First-principles data

At the LDA level, GeS [R3m] (-0.75% biaxial strain in the (0001) plane) shows a strain energy Es of 0.873 meV/atom and an average in-plane stress (σxx + σyy)/2 (tensile > 0) of -0.933 GPa. At the PBEsol level, IrFe [#166] shows a DOS near EF (about ±0.4 eV) of 0.950 states/eV per atom and a highest spin magnetic moment among all atomic sites of 2.336 μ_B. According to PBE, a sheet of GaS (gallium(II) sulfide) (uniaxially strained in-plane by +0.75%, normal to a shortest lattice vector) has a VBM depth below vacuum of 6.09 eV. At the GFN1-xTB (tight binding) level, a sheet of TiS2 (titanium(IV) sulfide) (remark: without LO-TO splitting) shows a highest-frequency Γ mode without LO–TO splitting of 307 cm^-1.